Calculated properties

## HfZr2 [P6/mmm], neutral Hf interstitial, 36-atom cell
optB88-vdW results
D(E) averaged from about 0.4 eV below to about 0.4 eV above EF: 0.965 states/eV per atom

## (100)-oriented Ta4CoSi surface [I422], 12.2 Å thin film
HSE06 results
theoretical VBM–CBM gap: 0.00 eV

## SrHfO3 [Cmcm], Ca_Sr (4-fold site), substitution level 1/8
HSE06 results
a-axis lattice constant: 8.113 Å
lattice constant b: 8.185 Å
c-axis lattice parameter: 8.174 Å
mean dopant–neighbour distance over the 4 closest atoms: 2.406 Å
relative change in mean atomic volume: -0.800 %

## PtTe [R-3m], Nb_Pt, substitution level 1/14
HSE06 results
remark: doubtful: it includes the strain energy of another functional's geometry
ΔE_sub: 0.38 eV

## (001)-oriented Lu2ZrO5 surface [Cmcm], 16.1 Å thin film
PBEsol results
surface energy σ: 1.43 J/m2

## Ge2SbS3 [P-1], Te_Sb, substitution level 1/6
r2SCAN results
D(E) averaged from about 0.4 eV below to about 0.4 eV above EF: 0.173 states/eV per atom

## Sn3Si5C4Ge4 [Cm]
r2SCAN results
crystallographic density Dx: 4.999 g/cm3
mean nearest-neighbor separation: 2.093 Å
a-axis lattice constant: 11.83 Å
lattice constant b: 7.345 Å
c-axis lattice parameter: 8.668 Å
∠(a, c) of the conventional cell: 132.6 °

## CoNi4 [I4/m]
r2SCAN+rVV10 results
D(E) averaged from about 0.2 eV below to about 0.2 eV above EF: 1.126 states/eV per atom
DOS spin polarization near EF: -75.75 %
maximum atom-resolved spin moment: 2.006 μ_B

## Sr3V2O8 [R-3m], Ir substituting for Sr (10-fold site), 1 in 6
HSE06 results
a-axis lattice constant: 5.664 Å
c-axis lattice parameter: 19.38 Å
mean dopant–neighbour distance over the 10 closest atoms: 2.678 Å
relative change in mean atomic volume: -2.211 %

## PbFe2HfO6 [Amm2], H_O (next to 1 Fe and 1 Hf), 16.7% H substitution
PBEsol+U results
remark: not the ground state
net spin magnetisation per cell: 9 μ_B
maximum atom-resolved spin moment: 4.222 μ_B

## (110)-oriented Fe5Co4 surface [I4/mmm], 17.8 Å thin film
r2SCAN results
D(E) averaged from about 0.2 eV below to about 0.2 eV above EF: 0.515 states/eV per atom
DOS spin polarization near EF: -49.81 %
maximum atom-resolved spin moment: 3.075 μ_B

## BeSiSb2 [I-42d]
HSE06 results
remark: doubtful: it includes the strain energy of another functional's geometry
heat of formation: 0.02 eV per atom

## TiIrZnGa [F-43m]
PBEsol results
directionally averaged hole effective mass (harmonic mean): 0.491 m₀

## Rb2CoS2 [Ibam], Cs substituting for Rb, 1 in 12
r2SCAN+rVV10 results
remark: not the ground state; doubtful: the cells may be in different spin or electronic states, so their differences needn't come from the stated change
theoretical largest energy gap near the Fermi level: 0.910 eV
theoretical E_gap (HOMO-LUMO): 0.910 eV

## TaNb2CN2 [P-6m2], W_Nb (next to 3 C and 3 N), substitution level 1/16
PET-MAD-S 1.6 (machine-learned potential) results
ΔE_sub: 1.92 eV

## LaCr6S8 [R-3], P_S (3-fold site), substitution level 1/16
rVV10 results
remark: doubtful: it includes the strain energy of another functional's geometry
ΔE_sub: 1.72 eV

## (010)-oriented MgCdZnTe3 surface [Imm2], 6.7 Å thin film
HISS results
electron affinity (EA): 3.27 eV

## HfZrMo2O10 [P-1]
r2SCAN results
crystallographic density Dx: 4.512 g/cm3
mean nearest-neighbor separation: 1.827 Å
a-axis lattice constant: 5.771 Å
lattice constant b: 5.815 Å
c-axis lattice parameter: 7.793 Å
average distance from Zr to its 6 nearest neighbors: 2.108 Å

## θ-Al2O3 [C2/m], (100) surface, 17.2 Å film
HSE06@PBE results
electron affinity (EA): 1.92 eV
measured: Al2O3 (phase not stated): electron affinity 1.92 eV

## TiMo2Ge6 [C222], Al_Ge (next to 5 Ge, 2 Mo and 3 Ti), substitution level 1/24
HSE06 results
ΔE_sub: -0.53 eV

## LaVO3 [Pnma], As_O (5-fold site), substitution level 1/24
r2SCAN results
remark: not the ground state
ΔE_sub: 7.12 eV

## CaSc4Zn5 [P4/mmm], (101) surface, 9.9 Å film
r2SCAN results
mean nearest-neighbor separation: 2.847 Å
vertical distance between the film's topmost and bottommost nuclei: 9.270 Å
closest atom–atom distance: 2.754 Å

## (010)-oriented orthorhombic MnNiGe surface, 3.6 Å thin film
PBEsol results
magnetic moment: 1.28 Bohr magnetons per atom

## SrRhPF [P4/nmm], S_P, substitution level 1/8
r2SCAN results
D(E) averaged from about 0.4 eV below to about 0.4 eV above EF: 0.334 states/eV per atom